DFT results

PBE0 gives the boron-carbon pair (BAl–CN) in wurtzite AlN (remark: B_Al–C_N(+5) has rearranged away from the named sites; B_Al–C_N(+5) may not be converged; B_Al–C_N(+3) has rearranged away from the named sites) an E(+5/+3) - E_VBM of 0.87 eV.

DD-RSH-CAM gives phosphorus substituting for silicon (PSi) in Lu2Si2O7 (space group #12) an E(+1/-1) - E_VBM of 7.09 eV and an E_CBM - E(+1/-1) of 1.45 eV.

HSE06 gives an oxygen–zirconium divacancy (VO–VZr) in hafnium zirconium oxide HfZrO4 (space group #7) (long-range-ordered alloy) (remark: v_O–v_Zr(-6) may not be converged) an E(-4/-6) - E_VBM of 5.52 eV and an E_CBM - E(-4/-6) of 0.06 eV.

HSE06 predicts that sulfur substituting for oxygen (SO) in C12H10CdN2O8 (space group #13) (Wyckoff site 4g, x = 0.25, y = 0.05, z = 0.2) has an E(+1/0) - E_VBM of 0.04 eV and an E_CBM - E(+1/0) of 3.49 eV.